Simulation summary

Q: What does r2SCAN+SOC give for the (100) surface of Cu4Pt5 in I4/mmm (4.0 Å thin film) (remark: doubtful: it includes the strain energy of another functional's geometry)?
A: The γ_surf is 1.87 J m⁻².

Q: What does r2SCAN+rVV10 give for substitutional Pd on the Pb site (PdPb) in rock salt PbSe (site fraction 1/16)?
A: The total magnetic moment per cell is 2 μB and the max. atomic spin moment ms is 0.913 μB.